DFT results

* H-decorated (10-11)[1-210] symmetric tilt grain boundary in hcp Ru, 1.52 solute atoms per nm²: RPBE (remark: the same calculation in r2SCAN missed its lab check) segregation energy at the most favorable segregation site, referenced to the lowest-energy bulk Ru site (negative means segregation is favorable) -0.06 eV